Computed values

DFT-PBEsol predicts that LiTi (P4/nmm) (remark: doubtful) has an average volume per atom of 17.9 Å³ per atom. DFT-PBEsol predicts that WSiC2 (P3m1) has a lattice constant a of 3.093 Å, a length of lattice vector c of 16.65 Å, a crystal density of 8.518 g/cm3, a ⟨dNN⟩ of 1.934 Å, a minimum first-shell distance around W of 2.012 Å and a largest W–ligand distance in the first coordination shell of 2.125 Å.